First-principles data

[PBEsol] wurtzite-type GaN with calcium substituted on 8.33% and tin on 8.33% of the cation sites, 0 GPa, one Ga40Ca4Sn4N48 quasirandom supercell, lowest of the unconstrained ferroelectric switching paths found, 48 formula units (remark: not checked against measurements): activation barrier for ferroelectric switching = 91.7 meV per formula unit
[r2SCAN+rVV10] W(110), with half a layer of O in threefold hollows (2×1), reaction N2H4 → NHNH2* + H* (dissociative adsorption), 1.13 nm² cell (remark: not checked against measurements): ΔE_ads before reaction (negative if bound) = -1.68 eV, reaction energy relative to the separated reactants = -1.43 eV, E(product, best site found) − E(separated reactants) = -2.90 eV
[DD-PBE0 on HSE06 geometries] diamond-cubic germanium [Fd-3m], pair made of a substitutional S atom and a substitutional Si atom, at the measured lattice, charge +1, spin 1/2, about Cs symmetry, nucleus: Ge with 3 Ge at 2.42 Å, with the most spin: integrated spin magnetization in the atom's Voronoi volume = 0.416 electrons
[r2SCAN+rVV10] RuCp2 adsorbed on bare monoclinic ZrO2(001), coverage 0.93 per nm², intact (remark: the surface is metastable, as it has a lower form; a bond of the surface opens): shortest bond length between an C atom of the adsorbate and an Zr atom of the surface = 2.74 Å, largest Ru-C bond length change upon adsorption = 0.020 Å, maximum change in C–C bond length upon adsorption = 0.015 Å, largest C-H bond length change upon adsorption = 0.012 Å
[r2SCAN+rVV10] amorphous SiO2 with 4.1 OH per nm², loss peak (mostly the bend of OH bonded to Si) in the infrared difference spectrum (after less before, reacting groups only, field normal to the surface, 20 cm-1 line width) of the step O-H* + SiMe3(OMe) → O-SiMe2(OMe)* + CH4, 1.5 nm² cell (remark: such values missed their lab check in r2SCAN+rVV10; one small patch, and a learned potential made the glass; the product may have lower forms): band position (harmonic approximation) = 1078 cm⁻¹
[ωB97M(2) with measured sublimation enthalpies and rev-vdW-DF2's formation energy of the solid] TiSi2(s) deposition via Ti(CH3CH(CH3)O)4(g) + 2 SiH3CH3(g) → TiSi2(s) + 4 CH3C(CH3)O(g) + 4 H2(g) + 2 CH4(g) (remark: the same calculation in ωB97M-V missed its lab check): heat of reaction at 298 K (ΔH) = 3.99 eV
[r²SCAN] Cu on the W site at the tetragonal WSi2(110)/Si-terminated 3C-SiC(111) coincidence interface, 1 solute per 0.71 nm², 4:9 surface unit cell match, twist angle 0.2°, SiC strain -1.7% and -2.5% (remark: this method missed its lab check; an idealized interface, with no sites tried inside the SiC): change in Griffith work of interfacial separation per solute atom (Rice-Wang, negative if embrittling), solute on the WSi2 fracture surface = -1.20 eV, change in interfacial work of separation ΔW_sep per area, solute on the WSi2 side after fracture = -0.27 J/m2
[r2SCAN+rVV10//rev-vdW-DF2] adsorbed CH3CHI on chd-precovered (1.9 nm⁻²) Ru(0001), 1.59 nm² cell, chd: 1,3-cyclohexadiene (remark: the same calculation in rev-vdW-DF2 missed its lab check on clean surfaces; an adsorbed state may be short-lived; the clean surface's cell may differ in width): coverage-induced change in adsorption energy from the clean surface (positive if weaker) = 0.38 eV
[r2SCAN on r2SCAN+rVV10 geometries] bare (111)-oriented palladium surface, surface Pd atom (bonded to 9 Pd, and to Ga of the adsorbate; level with the adsorbate-free surface's top heavy atom; one of 3 alike) beside reacted GaMe3 (split into CH3Ga (on Pd) and 2 × CH3 (on Pd)), θ = 0.95 nm⁻² (remark: other products may be lower): net Bader charge of the palladium atom in the ground state = -0.16 e, Bader charge of Pd with the core hole (hole charge included) = 0.06 e, difference between the highest and lowest initial-state Pd 3d5/2 shifts of like atoms = 0.08 eV
[RPBE//rev-vdW-DF2] reaction TiCpCl3* → TiCpCl2* + Cl* on Al-terminated Al3Ti(110) precovered with 5.0 C2H5 per nm², slab cell with a surface area of 1.4 nm² (remark: the program warned about an electronic state; the layer rearranges into a higher form than its reference, and a lower one may exist): apparent activation barrier, referenced to the gas-phase reactant = 1.57 eV
[rev-vdW-DF2] CH3CHCH2 on the Sc/Si-terminated ScSi(010) surface (c < a < b setting): closest C(ads)–Sc(surf) contact = 2.25 Å, closest H(ads)–Sc(surf) contact = 2.26 Å, longest C–H bond in the adsorbed species = 1.13 Å, longest C-C bond length in the adsorbate = 1.52 Å
[HSE06] monoclinic hafnium oxide [P21/c], pair made of Sc on the Hf site and Ta on the Hf site, most favourable atomic arrangement for each defect charge (remark: the supercell may bias an open shell's anisotropy; not checked against measurements): ΔE_form at ε_vol = -1.5% (hydrostatic), q = +1, EF at VBM = -74 meV, ΔE_form at ε_vol = +1.5% (hydrostatic), q = +1, EF at VBM = 56 meV, formation enthalpy change of the defect in charge state +1 with -2% equibiaxial strain in the (001) plane, Fermi energy at the valence-band edge = -206 meV, formation enthalpy change of the defect in charge state +1 with +2% equibiaxial strain in the (001) plane, Fermi energy at the valence-band edge = 117 meV, ΔE^f (q = +1, EF = Ev, σ ∥ [100], ε = -1%) = -34 meV, ΔE^f (q = +1, EF = Ev, σ ∥ [100], ε = +1%) = 29 meV
[RPBE] isolated Sb adatom on Rh(100) (remark: the same calculation in r2SCAN+rVV10 missed its lab check on barriers): Ed (hopping, easiest direction) = 0.943 eV, activation barrier for atomic exchange between the adatom and the surface layer = 1.438 eV
[harmonic transition-state theory on RPBE//rev-vdW-DF2] splitting of SiI2CH2CHCH2* into CH2CHCH2* and SiI2* on the (010) face of NiSi terminated by nickel and silicon (b the shortest axis, c the longest) (remark: further bonds break past the saddle): log10(kf/s⁻¹) at 200 °C = -1.6, log10(kf/s⁻¹) at 300 °C = 1.2, log10(kf/s⁻¹) at 400 °C = 3.1, log10 of the reverse rate constant in s⁻¹ at 300 °C, per site at unit coverages = 0.7
[r²SCAN] amorphous gallium zinc oxide with an atomic Ga:Zn ratio of 1:2, O atom (bonded to 4 Zn at 1.95 to 2.01 Å), pristine, quenched model 6 (remark: such values missed their lab check; a learned potential made the glass): C_Q(¹⁷O) = 2.84 MHz, ηQ = 0.81
[binary-encounter-Bethe (BEB) theory on G0W0 levels//ωB97X-D3(BJ)] gaseous MoF5(SMe), name: pentafluoro(methanethiolato)molybdenum (remark: not checked against measurements): total ionization cross section at an incident electron energy of 100 eV = 16.3 Å², total ionization cross section at an incident electron energy of 200 eV = 14.2 Å², total ionization cross section at an incident electron energy of 500 eV = 9.06 Å², total ionization cross section at an incident electron energy of 1000 eV = 5.68 Å²
[rev-vdW-DF2] surface reaction MoOCl4(ads) + SiCl3(ads) → MoOCl3(ads) + SiCl4(ads) on Si-terminated Mo5Si3(110) (remark: the barrier may be too low, as DFT didn't follow the whole path; a much lower path may exist): dTS(Mo-Cl), breaking bond = 2.95 Å, TS Cl···Si distance (bond formation) = 2.94 Å, ν‡ (magnitude of the imaginary frequency, fixed slab) = 50 cm⁻¹, net QTAIM charge on the adsorbate in the transition state = -2.76 e, ZPVE correction to the forward barrier height = -0.02 eV
[HSE06//r2SCAN+rVV10] Br-adsorbed Si(111) (θ = 7.8 Br/nm², clean starting surface: 2×2 with adatoms and rest atoms), 1.53 nm² slab cell (remark: a rebuilt layer, which a real surface needn't reach; r2SCAN+rVV10 missed its lab check on level shifts): vacuum level offset between the modified and unmodified surfaces (modified minus unmodified), referenced to the bulk-like region of the slab = 0.73 eV
[r2SCAN ΔSCF on r2SCAN+rVV10 geometries] hydroxylated anatase TiO2(001), with 4.7 terminal OH per nm², surface Ti atom (bonded to 6 O; 1.5 Å below the adsorbate-free surface's top heavy atom) beside intact adsorbed Hf(NMe2)4, coverage 0.78 per nm² (remark: its lab check passed, but had no case like this; the real surface's full reconstruction is left out; its calibration, in a metal, may not carry over; at best metastable, as a reacted form is lower; less sure, as electrons probably drifted into a level that the hole pulls down; less sure for a transition metal in a compound): EB(Ti 2p3/2) (adsorbate-free surface E_vac = 0, calibrated to one experimental line) = 463.20 eV
[BEEF-vdW on rev-vdW-DF2 geometries] diamond(111) fully terminated by H, one H per top-layer C atom, ordered monolayer of the alkene C14H28 (C-H* + R-CH=CH2 → C-CH2CH2R*, R = dodecyl), 5.21 molecules per square nanometre, with 2 in the computational cell (remark: not checked against measurements): monolayer formation energy per molecule from the uncoated substrate and the vapor (negative values favorable) = -0.70 eV
[r2SCAN+rVV10] H-containing amorphous SiOCN (11 at.% H, simulated as Si40O40N18C10H14), reaction Si-O + CH3OH → Si-OCH3 + H-O of one molecule with one Si-O bond, precursor complex at one typical site, r(Si–O) = 1.62 Å, first shell of attacked Si: 2 O + 2 N, of leaving O: 2 Si, θ(Si–O–Si) = 130° (remark: the glass is a bond-switching model): distance between the attacked Si and the leaving O = 1.60 Å, Si(attacked)–O(molecule) distance = 4.09 Å, separation of the migrating hydrogen from the molecule-derived oxygen = 0.98 Å, interatomic distance between the departing O and the migrating H = 3.66 Å
[r²SCAN] ordered Hf0.5Zr0.5O2 [P-1], Si on the Hf site, alloy with ordered site occupancies (remark: this charge state isn't settled): shortest Si–O bond length, q = +4 = 1.68 Å, off-center distance of the Si dopant, charge state +4 = 0.58 Å
[DD-PBE0 on HSE06 geometries] β-silicon nitride, pair made of C on the Si site and Hf on the Si site, charge +1, spin 1/2, about C1 symmetry, nucleus: Si with 4 N at 1.70 to 1.77 Å, 3.28 Å from the atom with the most spin (remark: the isotropic part lacks core polarization): ²⁹Si a_iso = 4.70 MHz, anisotropic HF interaction constant b for ²⁹Si (defined by A∥ = a + 2b) = -0.69 MHz
[r2SCAN ΔSCF on HSE06 geometries] Si4O5N2-covered Si(001), Si atom (bonded to 1 O at 1.63 Å, 2 N at 1.71 to 1.72 Å and 1 Si at 2.42 Å; 1.4 Å from the defect's centre; 1.0 Å into the amorphous Si4O5N2 from the interface) at an N vacancy (charge 0; spin moment 1 μB; 0.4 Å into the amorphous Si4O5N2 from the interface) in a stack (remark: atoms' shifts narrowly missed their lab check; one small model of the interface; the mean of any spin-split line; the frozen core made Si's shifts 12% too large in test molecules; includes this model's interface dipole): Si 2p CLS vs. the average BE inside defect-free Si = 2.13 eV
[optB88-vdW//rev-vdW-DF2] CH3OH adsorbate on Ir(100) (remark: the same calculation in rev-vdW-DF2 missed its lab check): Ead (negative = bound) = -0.78 eV, energy of formation from CH4(g), H2O(g) and H2(g) = 0.37 eV
[RPBE on r2SCAN+rVV10 geometries] shorted metal-ferroelectric-metal structure of Pca2_1 Hf0.5Zr0.5O2(001) with W(110) as top and bottom electrodes, 8 cation planes thick, ordered alloy, bcc W strained to fit the film, abrupt single-domain model, polarization relative to cubic fluorite, Mo replacing the metal in the top electrode's first plane, P pointing toward the top interface (remark: not checked against measurements): internal electric field along the film normal (positive along the polarization) = 0.6 MV/cm
[HSE06 on r2SCAN geometries] amorphous InGaZnO_x (In/Ga/Zn molar ratio 3/2/1), O atom (bonded to 2 In, 1 Ga and 1 Zn; 3.41 Å from the defect) at interstitial H (charge +1; as a hydroxyl; nearest metals Ga at 2.4 Å, In at 2.6 Å, Ga at 2.7 Å, Ga at 3.1 Å and Ga at 3.2 Å) (remark: such values missed their lab check; a learned potential made the glass; includes a lasting rearrangement of the glass): C_Q(¹⁷O) = -0.80 MHz
[transition-state theory with Eckart tunneling on PW6B95-D3(BJ)//ωB97X-D3(BJ)] HfF4 + SiCl(CH3)3 → HfClF3 + SiF(CH3)3 (gas-phase ligand exchange) (remark: not checked against measurements): common logarithm of the high-pressure limiting rate coefficient in cm³ molecule⁻¹ s⁻¹ at 100 °C = -18.7, common logarithm of the high-pressure limiting rate coefficient in cm³ molecule⁻¹ s⁻¹ at 200 °C = -17.8, common logarithm of the high-pressure limiting rate coefficient in cm³ molecule⁻¹ s⁻¹ at 300 °C = -17.2, common logarithm of the high-pressure limiting rate coefficient in cm³ molecule⁻¹ s⁻¹ at 400 °C = -16.7
[r²SCAN] niobium diboride (NbB2) [P6/mmm], Au on the Nb site (remark: not checked against measurements; the ideal crystal is unstable in this method): dissolution energy of Au with elemental bulk Au and Nb as reference states = 5.51 eV
[optB86b-vdW on r2SCAN geometries] ruthenium aluminide (RuAl) [Pm-3m], Hf on the Ru site, Δμi ≤ 0 and vacancy E_f ≥ 0 as the only bounds on the rich limits, no limits from other compounds (remark: not checked against measurements): heat of solution of bulk hafnium at the Ru-rich limit = 0.31 eV, heat of solution of bulk hafnium at the Al-rich limit = -0.95 eV
[r2SCAN+rVV10] Y,Cl-codoped monoclinic ZrO2 (P21/c) with Y on 6.25% of cation sites and Cl on 3.12% of anion sites, unstressed, disorder represented by a single Zr30Y2O62Cl2 quasirandom cell: mean Y charge state from Bader partitioning, positive for electron loss = 2.24 e, mean Zr charge state from Bader partitioning, positive for electron loss = 2.67 e, mean O charge state from Bader partitioning, positive for electron loss = -1.34 e, mean Cl charge state from Bader partitioning, positive for electron loss = -0.71 e
[HSE06] silicon carbodiimide nitride (Si2CN4) [Aea2], Cd on the Si site (remark: a further charge may be stable; the carriers may be the host's own; a charge may not be stable): lowest stable net charge = -4 e